At the r²SCAN+rVV10 level, the (0001) Ni₆Zn₈Ga surface (R3̄, rhombohedral) (9.7 Å thin film) shows a vacuum work function of 4.3 eV.
At the rev-vdW-DF2 level, the (101̄0) ScPd₄Ga₂Al surface (R3̄m, rhombohedral) (6.3 Å thin film) shows a vacuum work function of 4.2 eV.
At the PBEsol level, the (010) Ti₅C₄O surface (Immm, orthorhombic) (8.5 Å thin film) shows a vacuum work function of 3.6 eV.
According to HSE06, the (110) Ru₄Pt₃ surface (I4/mmm, tetragonal) (5.7 Å thin film) has a vacuum work function of 5.1 eV.
According to PBEsol, the (100) surface of Ta2NbMo8 (C2/m) (7.8 Å film) has a vacuum work function of 4.1 eV.
According to PBEsol, the (10-10) surface of Hf3Rh2PdAl3 (P-62m) (12.3 Å film) has a vacuum work function of 4.1 eV.
At the r2SCAN level, the (110) HfPtNiIn surface (F4̄3m, cubic) (9.0 Å thin film) shows a vacuum work function of 4.2 eV.
According to v2-sregTM, the (110) HfCu₂ surface (I4/mmm, tetragonal) (11.5 Å thin film) has a vacuum work function of 4.4 eV.
According to r2SCAN, the (10-10) surface of PdNiCu2 (R-3m) (5.2 Å film) (remark: doubtful) has a vacuum work function of 4.6 eV.
At the HSE12s level, the (112̄0) Nb₂CSb surface (R3̄m, rhombohedral) (11.4 Å thin film) shows a vacuum work function of 4.0 eV.
According to WC, a Nb dopant on a Zr site (next to 6 Te) in a sheet of ordered ZrSe₀.₅Te₁.₅ (1 out of 12) (remark: doubtful) has a vacuum work function of 5.0 eV.
According to rev-vdW-DF2, a (001) film of RhPt3In (about 8 Å thick ({110} on the underlying tetragonal axes), with Al for the outermost In) has a vacuum work function of 5.5 eV.
At the PBEsol level, a thin (100)-oriented layer of BaSr₈Ca₄ (around 7 Å in thickness, indices relative to the ordered structure's axes, outermost Ca exchanged for Li) shows a vacuum work function of 2.6 eV.
According to SOGGA, the (101) VMoRu surface (P4/nmm, tetragonal) (11.5 Å thin film) has a vacuum work function of 4.0 eV.
According to WC, the (110) Au₂AgZn surface (P4/mmm, tetragonal) (6.3 Å thin film) (remark: doubtful) has a vacuum work function of 4.6 eV.
According to LDA, the (110) TiTaNbIr surface (F4̄3m, cubic) (8.9 Å thin film) has a vacuum work function of 4.2 eV.
According to HSE06, the (112̄0) CaPtAs surface (P6̄m2, hexagonal) (4.2 Å thin film) has a vacuum work function of 3.9 eV.
According to HSE06, the (110) surface of Ba3Ca (P4/mmm) (6.8 Å film) has a vacuum work function of 2.3 eV.
According to PBEsol, the (100) YFeB surface (P4/nmm, tetragonal) (12.3 Å thin film) has a vacuum work function of 3.8 eV.
At the HSE06 level, the (101) CaScAu₄ surface (P4/mmm, tetragonal) (13.3 Å thin film) shows a vacuum work function of 4.1 eV.
According to PBEsol, the (001) RuIr surface (Pmma, orthorhombic) (14.1 Å thin film) has a vacuum work function of 5.4 eV.
According to HSE12s, a thin (101̄0)-oriented layer of Y₃RhGa₃Sn₂ (around 12 Å in thickness, indices relative to the ordered structure's axes, outermost Sn exchanged for Si) has a vacuum work function of 3.2 eV.
According to r2SCAN, the (010) ordered Hf₀.₅Zr₁.₅N surface (Amm2, orthorhombic) (11.4 Å thin film) has a vacuum work function of 3.3 eV.
According to PBEsol, the (010) AuSn₄Sb surface (C2/c, monoclinic) (8.7 Å thin film) has a vacuum work function of 4.6 eV.
According to BEEF-vdW, the (110) surface of V3PtN (C2/m) (10.6 Å film) has a vacuum work function of 4.0 eV.
According to HSE06, Pb substituting for Bi (site 2 of 2) in a sheet of SnGeBi4Te8 (1 in 8) has a vacuum work function of 5.4 eV.
At the LDA level, the (101̄0) D019 MoIr₃ surface (4.7 Å thin film) shows a vacuum work function of 4.9 eV.
According to SG4, a thin (100)-oriented layer of YZnSn₂ (thickness of about 9 Å, with substitution of the outermost Sn by In) has a vacuum work function of 4.0 eV.
According to r2SCAN, the (010) surface of Mn2Fe3Al3 (Immm) (5.9 Å film) (remark: doubtful) has a vacuum work function of 4.7 eV.
At the HSE06 level, the (110) surface of MnCo2Al (Fm-3m) (8.0 Å film) (remark: doubtful) shows a vacuum work function of 4.5 eV.
At the r2SCAN level, the (10-10) surface of LaAu2ZnGa2 (P-3m1) (11.4 Å film) shows a vacuum work function of 4.4 eV.
According to PBEsol, a thin (100)-oriented layer of Mg₃Pt₇ (slab thickness ca. 14 Å, Miller indices {110} in the underlying cubic lattice, Cd substitution at the outermost Mg positions) has a vacuum work function of 4.7 eV.